[r²SCANh] Al₂Ga₃InN₆ in P31m, #157: computed band gap = 3.3 eV
[DFT-PBE] AuCa₂N in Fm-3m, #225: computed band gap = 0.2 eV
[DFT-r2SCAN] SnSSe, sheet, on the lattice of PtSSe: computed band gap = 1.1 eV
[HSEsol] Sn2CSi5 in Cm: computed band gap = 0.0 eV
[WC] α-manganese sulfate, without spin polarization: computed band gap = 0.0 eV
[revPBE] CsCl-type MnRh: computed band gap = 0.0 eV
[PBE0@PBE] Na2TaNbO6 in P4/mmm: computed band gap = 4.3 eV
[DFT-PBE] PbSiC2 in R3m, -3% biaxial strain in the (0001) plane, other dimensions held: computed band gap = 0.3 eV